First-principles data

According to HSE, Cu$_{2}$SiS$_{2}$Te (Imm2, orthorhombic) (at 12 GPa) has a calculated E$_{g}$ (direct) of 1.947 eV.

According to r²SCAN, Ga2NSb (Cm) (remark: without LO-TO splitting) has a highest optical phonon frequency at Γ of 629 cm-1.

According to mTASK, ordered Cs$_{2}$Se$_{0.5}$Te$_{0.5}$ (P4/mmm, tetragonal) (remark: doubtful) has a harmonic average of the effective mass of holes over crystal directions of 2.891 m_e.

At the GGA-PBEsol level, wurtzite BP (remark: doubtful) shows a static refractive index n(0) averaged over directions of 3.043. When BP (F-43m) is measured, the refractive index is 3.1 (at 589 nm).

At the optPBE-vdW level, fluorite CeO$_{2}$ (+0.5% biaxial strain in the (111) plane) shows a lowest optical phonon frequency at Γ (imaginary shown as negative) of 255.9 cm-1.

According to GGA-PBEsol, TaVSi$_{2}$As$_{2}$ (P4mm, tetragonal) has a single-crystal elastic constant C33 of 340.5 GPa, a single-crystal elastic constant C44 of 94.10 GPa, a Drude ħω_p (rms average over x, y and z) of 2.061 eV, an intraband plasma frequency ω$_{p}$ (E ∥ ab) of 1.941 eV, an intraband plasma energy for polarisation parallel to the c axis of 2.283 eV and a bulk resistivity × MFP, directional mean of 42.44 10⁻¹⁶ Ω m².

According to B3LYP, MoN$_{2}$ (P6$_{3}$/mmc, hexagonal) (at 10 GPa) has a calculated E$_{g}$ (direct) of 2.162 eV.

According to vdW-DF3-opt2, ordered Mg$_{0.5}$Cd$_{0.25}$Zn$_{0.25}$O (P$\bar{4}$m2, tetragonal) (at 4 GPa) has a volume per atom of 12.6 A^3/atom.

At the MACE-MPA-0 (machine-learned potential) level, IrPtAl$_{2}$ (P4/mmm, tetragonal) (remark: without LO-TO splitting) shows a highest optical phonon frequency at Γ of 294 cm-1.

According to HLE17, Rb2Na2HgP2 (R-3m) has an electron band mass of 0.37 m_e.

At the HSE level, CoPdAg$_{2}$In (P3m1, trigonal) shows a DOS near E$_{F}$ (about ±0.2 eV) of 0.388 states/eV per atom, a spin polarisation in the vicinity of the Fermi level of -15.69 % and a largest local magnetic moment (spin contribution) of 2.111 Bohr magnetons.

At the HSE level, Ti2TaNbC4 (P4mm) shows a calculated band-gap energy of 0.00 eV.

At the optB86b-vdW level, Mg2HfZr3In6 (I4mm) (remark: doubtful: it includes the strain energy of another functional's geometry) shows a formation energy per atom of -0.21 eV per atom.

According to HSE12s, NbMo$_{5}$ (P2/m, monoclinic) has a calculated band-gap energy of 0.00 eV.

According to HSE, Hf$_{2}$WC$_{3}$ (P$\bar{3}$m1, trigonal) has a DOS near E$_{F}$ (about ±0.2 eV) of 0.172 states/eV per atom.

According to HSE, Cs2SrCdBi2 (P-4m2) (on the lattice of Cs2SrMgBi2) has a calculated E$_{g}$ (direct) of 0.726 eV.